Q: What does r²SCAN on HSE06 geometries give for the (Mg_Si–C_O) defect complex in alpha-quartz silicon dioxide in P3221, no. 154 (charge 0, spin 1, about C1 symmetry, nucleus: Si with 4 O at 1.59 to 1.69 Å, 2.75 Å from the atom with the most spin) (remark: the ground state is unsure)?
A: The net unpaired spin inside the atomic Voronoi polyhedron is 0.019 electrons.

Task: estimate the r²SCAN+rVV10 result for Tm-substituted polar orthorhombic ZrO2 with Tm on 18.8% of cation sites and 4.69% of the O sites vacant to compensate it (zero external stress, random alloy modelled by one Zr26Tm6O61 SQS) (remark: not checked against measurements; the polar phase is strongly distorted).
Answer: tr(ε_∞)/3 4.81

Task: estimate the DFT (r2SCAN) result for an O atom (bonded to 3 Ga; 2.94 Å from the defect) at an O vacancy holding two H (charge 0; as two H on metals; the missing O was bonded to 2 Ga and 1 Zn; nearest metals Zn at 1.8 Å, Ga at 2.0 Å, Ga at 2.2 Å, In at 3.6 Å and Zn at 3.7 Å) in amorphous InGaZnO4 quenched at 270 K/ps (remark: not checked against measurements; a learned potential made the glass; includes a lasting rearrangement of the glass; with the core hole its sign may differ).
Answer: initial-state O 1s core-level binding energy shift relative to the O average in the defect-free film 0.95 eV and O 1s BE shift (initial state only, same atom, defective minus pristine) -0.25 eV

Q: What does PBE0-D3(BJ) give for the gas-phase reaction ZnH(NHtBu) → ZnH(NH2) + Me2C=CH2 (remark: not checked against measurements)?
A: The enthalpy of reaction at 298 K is 66.8 kJ mol⁻¹ and the entropy of reaction, ΔS_rxn (T = 298 K, P = 1 bar) is 172 J/(mol K).